Simulation summary

r2SCAN+rVV10 predicts that RbNbS3 (space group Cmc21) has a volumetric mass density of 3.54 g/cm³ and a cohesive energy E$_{c}$ of 4.65 eV/atom.